{"formula": "OsSi₄P₄", "sg": "No. 1", "case": "+3% uniaxial strain along [010]", "xc": "DFT (PBEsol)", "remark": "without LO-TO splitting", "highest-frequency Γ mode without LO–TO splitting [cm-1]": 508}
{"formula": "HfAg₂", "sg": "No. 191", "xc": "PET-MAD-S 1.6 (machine-learned potential)", "formation energy [eV atom⁻¹]": 0.00}
{"formula": "CuSnBi", "sg": "No. 216", "xc": "DFT (PBEsol)", "elastic stiffness coefficient c11 [GPa]": 109.4, "elastic stiffness coefficient c12 [GPa]": 51.60, "elastic stiffness coefficient c44 [GPa]": -1.33}
{"formula": "Na₂Ni₂PdSe₄", "sg": "No. 12", "xc": "r²SCAN+rVV10", "volume [Å³ per atom]": 20.7}
{"formula": "Ca₂Al₂Se₅", "sg": "No. 164", "case": "+0.5% biaxial strain in the (0001) plane", "xc": "r²SCAN+D3(BJ)", "strain-induced change in total energy [meV/atom]": 0.416, "average of the two in-plane principal stresses (tension taken as positive) [GPa]": 0.512}
{"formula": "Ca₂Au₂AsBi", "sg": "No. 156", "xc": "DFT (PBEsol)", "lowest zone-center optical phonon frequency (negative if imaginary) [cm-1]": 53.36}
{"formula": "CsNa₂Bi", "sg": "No. 225", "xc": "HSE06 hybrid DFT", "volume [Å³ per atom]": 34.6}
{"formula": "K₂TaRuO₆", "sg": "No. 225", "xc": "SevenNet-0 (machine-learned potential)", "remark": "not the ground state", "GH [GPa]": 94.26, "Young's modulus (Voigt–Reuss–Hill average) [GPa]": 239.7, "elastic stiffness coefficient c11 [GPa]": 333.4, "elastic stiffness coefficient c12 [GPa]": 95.20, "elastic stiffness coefficient c44 [GPa]": 80.57, "Poisson's ratio (Hill)": 0.271}
{"formula": "ZrPtPb", "sg": "No. 216", "xc": "PET-OMat-S (machine-learned potential)", "volume [Å³ per atom]": 22.9}
{"formula": "HfSn₄S₆Se₄", "sg": "No. 156", "case": "+0.75% biaxial strain in the (0001) plane", "xc": "r²SCAN+D3(BJ)", "strain perpendicular to the (0001) plane [%]": -0.530}
{"formula": "HfZr₂SiO₈", "sg": "No. 121", "xc": "r²SCAN+D3(BJ)", "remark": "doubtful: it includes the strain energy of another functional's geometry", "excess enthalpy over a mechanical mixture of I4̄2m Zr₃SiO₈ and I4̄2m Hf₃SiO₈ [meV/atom]": -0.296}
{"formula": "Ga₂Te₃ (gallium(III) telluride)", "sg": "No. 166", "case": "on the lattice of In2Te3", "xc": "r²SCAN+rVV10", "remark": "without LO-TO splitting", "highest-frequency Γ mode without LO–TO splitting [cm-1]": 167}
{"formula": "Na₂NiZnO₄", "sg": "No. 10", "xc": "HSE06 hybrid DFT", "formation energy [eV atom⁻¹]": -1.24}
{"formula": "Ba₂AgAuO₄", "sg": "No. 12", "case": "+2.25% shear strain between [100] and [001]", "xc": "HSE06 hybrid DFT", "calculated direct band gap [eV]": 2.308, "strain-induced change in total energy [meV/atom]": 0.932, "shear stress [GPa]": 0.734}
{"formula": "BaZrO₃ (barium zirconate)", "sg": "No. 167", "xc": "HSE06 hybrid DFT", "remark": "doubtful: two programs disagree under PBEsol", "average nearest-neighbour interatomic distance [Å]": 2.258}
{"formula": "LaGd₂In₃", "sg": "No. 123", "xc": "PET-OMat-S (machine-learned potential)", "remark": "doubtful: it relaxed to a cell whose proportions differ from the given one's by over 8%", "GH [GPa]": 23.51, "Young's modulus (Voigt–Reuss–Hill average) [GPa]": 60.98, "elastic stiffness coefficient c11 [GPa]": 70.74, "elastic stiffness coefficient c12 [GPa]": 32.93, "elastic stiffness coefficient c13 [GPa]": 45.35, "elastic stiffness coefficient c33 [GPa]": 61.75}
{"formula": "BaPtPb3", "sg": "I4mm", "xc": "HSE06 hybrid DFT", "lowest zone-center optical phonon frequency (negative if imaginary) [cm-1]": 40.82}
{"formula": "CaPt₃B", "sg": "No. 99", "case": "on the lattice of LaPt3B", "xc": "r2SCAN meta-GGA", "out-of-plane (c-axis) ρλ product [10⁻¹⁶ Ω m²]": 12.50}
{"formula": "Lu₃CuO₆", "sg": "No. 2", "case": "+3% uniaxial strain along [100]", "xc": "HSE06 hybrid DFT", "lowest zone-center optical phonon frequency (negative if imaginary) [cm-1]": 77.13}
{"formula": "Be2Zn3Se4Te", "sg": "R3m", "case": "-3% biaxial strain in the (11-20) plane", "xc": "r2SCAN meta-GGA", "lowest zone-center optical phonon frequency (negative if imaginary) [cm-1]": 39.68}
{"formula": "BaPbWO₆", "sg": "No. 149", "xc": "CHGNet 0.3.0+D3(BJ) (machine-learned potential)", "volume [Å³ per atom]": 16.5}
{"formula": "Mg₃ZrSc₂Pd₆", "sg": "No. 71", "xc": "DFT (PBEsol)", "remark": "without LO-TO splitting", "highest-frequency Γ mode without LO–TO splitting [cm-1]": 277}
{"formula": "β-zirconium monosilicide", "case": "+3% biaxial strain in the (010) plane, other dimensions held", "xc": "MACE-MPA-0 (machine-learned potential)", "remark": "without LO-TO splitting", "highest-frequency Γ mode without LO–TO splitting [cm-1]": 311}
{"formula": "Mg₂AsH", "sg": "No. 166", "xc": "PET-MAD-S 1.6+D3(BJ) (machine-learned potential)", "formation energy [eV atom⁻¹]": -0.50}